Calculated properties

Calculations on wurtzite GaN in P63mc (+3% biaxial strain in the (11-20) plane) with GFN1-xTB (tight binding) yield a min. optical phonon freq. at Γ (imag. as negative) of 98.58 cm-1.
Calculations on Ge2TeSe in Pmc21 (+1.2% biaxial strain in the (001) plane) with rVV10 yield a min. optical phonon freq. at Γ (imag. as negative) of 17.52 cm-1.
With bond-order (force field), we obtain for Cd$_{2}$ZnTe$_{3}$ in No. 44 (ε = +1.5% along [001], all other strain components zero) a min. optical phonon freq. at Γ (imag. as negative) of 60.75 cm-1.
Calculations on TiLi2Al in Fm-3m with SevenNet-l3i5 (machine-learned potential) yield a min. optical phonon freq. at Γ (imag. as negative) of 173.6 cm-1.